- orthorhombic GaAlNi₅Ca (Cmcm, #63): r2SCAN meta-GGA density 6.882 g/cm³, mean distance to the nearest neighbour 2.493 Å, lattice constant a 5.474 Å, lattice constant b 13.40 Å, lattice constant c 5.663 Å, mean distance from the Ni site to its first shell of neighbours 2.694 Å